Simulation summary

Within HSE06 on r²SCAN geometries, interstitial H at the P core of the Lomer edge dislocation in GaP [F-43m] (Burgers vector 1/2⟨110⟩, line along ⟨110⟩, glide plane (001), core structure: 5/7 ring, one defect per 15.4 Å of line) (remark: not checked against measurements; the crystal between the cell's cores is strongly sheared) is found to have an equilibrium charge state q at the dislocation core for E_F = E_VBM + E_g/2 of -1 e, an equilibrium charge state q in the bulk for E_F = E_VBM + E_g/2 of 1 e and a Fermi level above the bulk VBM at which the defect in the bulk changes between charge states +1 and -1 of 1.30 eV.
Sb_As at the As core of the Lomer edge dislocation in gallium arsenide [No. 216] (Burgers vector 1/2⟨110⟩, line along ⟨110⟩, glide plane (001), core structure: 5/7 ring, one defect per 16.0 Å of line) was studied in HSE06 on r²SCAN geometries (remark: not checked against measurements; the crystal between the cell's cores is strongly sheared), where its ground-state charge of the core-segregated defect, Fermi level 47% of the gap above the valence band edge equals 0.00 e and its ground-state charge of the defect in bulk material away from the dislocation, Fermi level 47% of the gap above the valence band edge equals 0.00 e.